Calculated properties

compound  space group  theory  result
ScCo₂Sb  Fm3̄m  r2SCAN  per-atom electron population of the occupied Sb(5p) states 3.8; centre of gravity of the occupied Sb 5p states with respect to the Fermi energy -4.75 eV
Pd₄AgAu₅  P4/mmm  r2SCAN  lightness (L*) 82; colour parameter a* 1; CIELAB b* (+ yellow, − blue) 7; colour coordinate C* (CIELAB) 7
Zn₂BeCl₆  C2/c  r²SCAN + spin-orbit coupling  spin splitting of the valence band 0.00 meV; linear-in-k valence-band spin-splitting parameter 0.00 eV Å; CB spin splitting 0.00 meV; conduction-band spin-splitting coefficient α 0.00 eV Å
CsHg2  Imma  r2SCAN  shear elastic modulus 4.2 GPa; elastic modulus 11.2 GPa; Poisson coefficient 0.34; theoretical density 7.71 g/cm3; bulk modulus −V(∂P/∂V) 11.4 GPa; universal anisotropy index (5G_V/GR + KV/KR − 6) 1.6
Ba3Au4Ge2  C2/m  r2SCAN  width of the hyperbolic frequency range 0.24 eV; mean ε2 over 800–2500 nm (interband only, no Drude term) 34
Sr2Ir2Zn3Ga  Cm  r2SCAN  shear elastic modulus 25.4 GPa; elastic modulus 66.2 GPa; Poisson coefficient 0.31; theoretical density 8.06 g/cm3; bulk modulus −V(∂P/∂V) 55.2 GPa; universal anisotropy index (5G_V/GR + KV/KR − 6) 0.73
Mg₂Ir₅GaB₂  P4/mbm  r2SCAN  main component Vzz of the EFG tensor at Mg 0.50 ×10²¹ V/m²; asymmetry parameter of the electric field gradient at Mg 0.93; Mg NQCC (absolute value) 2.42 MHz; max. NQR freq. (Mg) 0.648 MHz; main component Vzz of the EFG tensor at Ga 4.62 ×10²¹ V/m²; asymmetry parameter of the electric field gradient at Ga 0.00
Ca₃Al₂As₄  C2/c  r²SCAN shifted to the HSE06 gap  long-wavelength refractive index 2.89; ε∞ 8.37; n(589 nm) 3.30; Δn (long-wavelength limit) 0.148; optical anisotropy Δn (589 nm) 0.246; threshold energy for direct absorption of 1 per micrometer 2.40 eV